hydroxylated monoclinic HfO2 (-111) facet with 2.3 terminal OH and 2.3 μ-OH groups per nm², surface Hf atom (bonded to 6 O, and to N of the adsorbate; 1.8 Å below the adsorbate-free surface's top heavy atom) beside the adsorbed product of the step O-H* + O-Sn(NMe2)3* → (O)2Sn(NMe2)2* + HNMe2 (earlier: Sn(NMe2)4 binds at O-H and loses NMe2 as HNMe2), θ = 0.76 nm⁻² | r2SCAN+rVV10 (remark: the product may have lower forms) | minimum Hf–O bond length: 2.07 Å | longest Hf–O bond length: 2.26 Å | surface–adsorbate Hf–N bond length: 2.43 Å